Calculated properties

When electrons in the conduction band of Pb₂Ti₃O₈ in C2/m is calculated with r2SCAN + spin-orbit coupling, the 300 K Seebeck coefficient when doped to 1e+18 carriers per cubic centimeter is -553 uV/K, the 300 K Seebeck coefficient when doped to 1e+19 carriers per cubic centimeter is -356 uV/K, the 300 K Seebeck coefficient when doped to 1e+20 carriers per cubic centimeter is -174 uV/K and the 300 K Seebeck coefficient when doped to 1e+21 carriers per cubic centimeter is -71 uV/K.